{"compound": "KCrS2 (potassium chromium disulfide)", "space_group": "P-3m1, no. 164", "method": "PBEsol+DMFT", "long-time d-shell moment in the paramagnet (maximum over sites) [μ_B]": 3.142, "maximum short-time (τ = 0) d-shell moment [μ_B]": 3.343}
{"compound": "intermetallic MgAg5Zn2", "space_group": "I4/mcm, no. 140", "system": "neutral zinc-on-magnesium antisite defect, supercell size: 32 atoms, reference: pure elements", "method": "PET-OMat-S (machine-learned potential)", "formation enthalpy [eV]": 0.35}
{"compound": "2H-tin disulfide", "system": "nanosheet, layer count 5", "method": "r²SCAN+rVV10", "electron affinity χ [eV]": 5.19, "experiment": "SnS2 (P-3m1): electron affinity 4.16 eV (single crystal, 300 K, slight surface contamination, possible band bending, XPS and IPES)"}
{"compound": "zirconium carbide (Zr6C5)", "space_group": "C2/m, no. 12", "system": "nitrogen incorporated on the carbon sublattice (site 1 of 3), substituted fraction x = 1/15", "method": "LDA", "near-Fermi-level density of states (DOS, window half-width ≈ 0.4 eV) [states/eV per atom]": 0.300}